HSE06-D3(BJ) on r²SCAN+rVV10 geometries run on one Br atom on free-standing graphene with a divacancy rebuilt as three pentagons and three heptagons (remark: r2SCAN+rVV10 missed the one such barrier measured; bonds of the sheet break open; partly strain, at r2SCAN+rVV10's lattice constant) finished: E_TS for permeation (relative to the free atom) = 7.43 eV, energy of the penetration transition state referenced to ½ Br2 = 8.58 eV, energy relative to an adatom on the pristine sheet, at the transition state for passing through = 8.01 eV
r²SCAN+rVV10 run on one N atom on free-standing monolayer h-BN with a four-atom hole (one N and its three neighbours) whose 6 rim atoms are replaced by O (remark: not checked against measurements; roughly relaxed, and needn't be a minimum or a saddle) finished: E − E_free atom with the atom fixed at the bottleneck of the widest channel = 0.37 eV
RPBE on r²SCAN+rVV10 geometries run on one Zr atom on a free-standing octahedral (1T) PtS2 monolayer missing one S atom from its upper face (remark: the same calculation in r2SCAN+rVV10 missed its lab check) finished: energy at the penetration transition state, referenced to the free atom = -3.76 eV, transition-state energy for passing through the sheet, relative to an adatom on the pristine sheet = 1.06 eV
HSE06+rVV10 on r²SCAN+rVV10 geometries run on one Ga atom on suspended single-layer 1T-HfSe2 with a closest-spaced pair of V_Se, one per face (remark: the same calculation in r2SCAN+rVV10 missed its lab check; may not be converged; the empty opening is metastable) finished: energy at the penetration transition state, referenced to the free atom = -2.56 eV, transition-state energy for passing through the sheet, relative to an adatom on the pristine sheet = -0.36 eV
rev-vdW-DF2 on r²SCAN+rVV10 geometries run on F/1H-WS2 (one F atom, free-standing monolayer, one top-side V_S) (remark: r2SCAN+rVV10 missed the one such barrier measured; bonds of the sheet break open; partly strain, at r2SCAN+rVV10's lattice constant) finished: E_TS for permeation (relative to the free atom) = 1.62 eV, energy of the penetration transition state referenced to ½ F2 = 2.80 eV, energy relative to an adatom on the pristine sheet, at the transition state for passing through = 3.30 eV
HSE06+rVV10 on r²SCAN+rVV10 geometries run on V adatom on free-standing O-doped 1H-WSe2 monolayer (one upper-face Se replaced by O) (remark: the same calculation in r2SCAN+rVV10 missed its lab check; the path crosses beside the opening) finished: energy at the penetration transition state, referenced to the free atom = 0.40 eV, transition-state energy for passing through the sheet, relative to an adatom on the pristine sheet = 1.62 eV
rev-vdW-DF2 on r²SCAN+rVV10 geometries run on one Y atom on suspended single-layer 1T-HfSe2 with a closest-spaced pair of V_Se, one per face (remark: the same calculation in r2SCAN+rVV10 missed its lab check; may not be converged; the empty opening is metastable) finished: energy at the penetration transition state, referenced to the free atom = -3.37 eV, transition-state energy for passing through the sheet, relative to an adatom on the pristine sheet = 0.98 eV
RPBE on r²SCAN+rVV10 geometries run on single Re atom on freestanding monolayer 1H-WS2 with an O_S substitutional defect in the upper face (remark: the same calculation in r2SCAN+rVV10 missed its lab check) finished: energy at the penetration transition state, referenced to the free atom = 2.33 eV, transition-state energy for passing through the sheet, relative to an adatom on the pristine sheet = 2.77 eV
RPBE-D3(0) on r²SCAN+rVV10 geometries run on one S atom on free-standing graphene with a six-atom hole (one ring) whose 6 rim atoms each carry one F (remark: r2SCAN+rVV10 missed the one such barrier measured; partly strain, at r2SCAN+rVV10's lattice constant) finished: E_TS for permeation (relative to the free atom) = 0.57 eV, energy relative to an adatom on the pristine sheet, at the transition state for passing through = 1.18 eV
rev-vdW-DF2 on r²SCAN+rVV10 geometries run on one F atom on free-standing monolayer h-BN with a four-atom hole (one N and its three neighbours) (remark: r2SCAN+rVV10 missed the one such barrier measured; bonds of the sheet break open; partly strain, at r2SCAN+rVV10's lattice constant) finished: E_TS for permeation (relative to the free atom) = -2.88 eV, energy of the penetration transition state referenced to ½ F2 = -1.70 eV, energy relative to an adatom on the pristine sheet, at the transition state for passing through = -0.80 eV
HSE06+rVV10 on r²SCAN+rVV10 geometries run on isolated Sr atom on a suspended pristine 1T-HfS2 monolayer (remark: the same calculation in r2SCAN+rVV10 missed its lab check; may not be converged) finished: energy at the penetration transition state, referenced to the free atom = 2.87 eV
r²SCAN+rVV10 run on one Ca atom on a free-standing trigonal-prismatic (1H) WS2 monolayer missing two adjacent S atoms from its upper face (remark: this method missed its lab check) finished: energy at the penetration transition state, referenced to the free atom = 3.39 eV, saddle-point energy for Ca permeation through the sheet, relative to bulk Ca = 5.62 eV, transition-state energy for passing through the sheet, relative to an adatom on the pristine sheet = 4.60 eV
r²SCAN+rVV10 run on one F atom on free-standing graphene with a four-atom hole (one C and its three neighbours) whose 6 rim atoms each carry one H (remark: not checked against measurements; roughly relaxed, and needn't be a minimum or a saddle) finished: E − E_free atom with the atom fixed at the bottleneck of the widest channel = -2.39 eV
r²SCAN+rVV10 run on one Mg adatom on free-standing monolayer 1T-PtSe2 with one Pt vacancy (remark: this method missed its lab check; may not be converged) finished: energy at the penetration transition state, referenced to the free atom = -1.31 eV, saddle-point energy for Mg permeation through the sheet, relative to bulk Mg = 0.51 eV, transition-state energy for passing through the sheet, relative to an adatom on the pristine sheet = -0.33 eV
RPBE-D3(0) on r²SCAN+rVV10 geometries run on one O atom on free-standing graphene with a divacancy whose 4 rim atoms are replaced by O (remark: r2SCAN+rVV10 missed the one such barrier measured; bonds of the sheet break open; changing places with one of the sheet's atoms may be far easier; changing places with one of the sheet's atoms is probably far easier; partly strain, at r2SCAN+rVV10's lattice constant) finished: E_TS for permeation (relative to the free atom) = -2.21 eV, energy of the penetration transition state referenced to ½ O2 = 0.68 eV, energy relative to an adatom on the pristine sheet, at the transition state for passing through = -0.39 eV
r²SCAN+rVV10 run on single C atom on free-standing 1H-WS2 (monolayer), two S vacancies, one per face, at the shortest possible distance (remark: r2SCAN+rVV10 missed the one such barrier measured; bonds of the sheet break open) finished: E_TS for permeation (relative to the free atom) = -7.48 eV, energy relative to an adatom on the pristine sheet, at the transition state for passing through = -5.73 eV
RPBE-D3(0) on r²SCAN+rVV10 geometries run on one Si atom on free-standing graphene with a trivacancy (remark: r2SCAN+rVV10 missed the one such barrier measured; bonds of the sheet break open; the top is no saddle, but the path's highest minimum; partly strain, at r2SCAN+rVV10's lattice constant) finished: E_TS for permeation (relative to the free atom) = -6.93 eV, energy relative to an adatom on the pristine sheet, at the transition state for passing through = -6.50 eV